First-principles data

tungsten triselenide (space group P6/mmm, No. 191) by WC => density of states N(E) averaged over approximately E_F ± 0.4 eV 0.704 states/eV per atom
FeNi2Pt (space group Pmmm, No. 47) by DFT (PBEsol) => density of states N(E) averaged over approximately E_F ± 0.2 eV 1.078 states/eV per atom, average electron speed at the Fermi level 2.657 10⁵ m/s, spin polarization near E_F -55.11 %, largest local magnetic moment (spin contribution) 2.822 μB